r2SCAN+D3(BJ)-ATM predicts that ordered Mg0.5Zn1.5Y (P-3m1) has a density of states N(E) averaged over approximately EF ± 0.4 eV of 0.471 states/eV per atom.
r²SCAN predicts that SrAuP (P-6m2) has a density of states N(E) averaged over approximately EF ± 0.2 eV of 0.137 states/eV per atom.
BEEF-vdW predicts that Cr_Cu in Cu1 O1 (P42/mmc) (1 in every 16 substituted) (remark: doubtful: it includes the strain energy of another functional's geometry) has a substitution energy E_sub of -2.0 eV.
r2SCAN+rVV10 gives neutral V_Zr in Ni2 Pt1 Zn3 Zr3 (P31m) (calculated in a cell of 27 atoms) a density of states N(E) averaged over approximately EF ± 0.4 eV of 0.658 states/eV per atom.